Simulation summary

Q: What does r2SCAN+SOC give for ordered Ga<sub>0.5</sub>Al<sub>0.5</sub>As [P3m1]?
A: The formation energy is -0.54 eV per atom.

Q: What does r2SCAN give for LiO<sub>3</sub>Cl [Pnma] (remark: doubtful: it includes the strain energy of another functional's geometry)?
A: The formation energy is -0.75 eV per atom.
When LiO3Cl (phase not stated) is measured, the formation enthalpy is -369 kJ/mol (298 K).

Q: What does SevenNet-0 (machine-learned potential) give for K<sub>4</sub>TeO<sub>5</sub> [P-1]?
A: The formation energy is -1.48 eV per atom.

Task: estimate the PET-OMat-S (machine-learned potential) result for Fe<sub>4</sub>PbSi<sub>3</sub> [R3].
Answer: formation energy 0.00 eV per atom

Q: What does r2SCAN+rVV10 give for Pb6C5Ge [P3m1]?
A: The formation energy is 1.26 eV per atom.

Task: estimate the PBEsol result for Zr<sub>4</sub>Al<sub>2</sub>CN [P-3m1].
Answer: formation energy -0.97 eV per atom

Q: What does PBE give for ScCu<sub>2</sub>GaO<sub>4</sub> [P-3m1]?
A: The formation energy is -1.83 eV per atom.

Task: estimate the PBE result for ordered CdSe<sub>0.5</sub>Te<sub>0.5</sub> [P-4m2].
Answer: formation energy -0.53 eV per atom